compound	theory	remark	activation energy for migration of the Al–vacancy pair on Mo sites along [1-10] [eV]	activation energy for migration of the Al–vacancy pair on Mo sites along [11-1] [eV]
grain boundary diffusion of Al in bcc Mo along the Σ3(112)[1-10] symmetric tilt boundary	RPBE	the same calculation in r2SCAN missed its lab check	1.36	1.14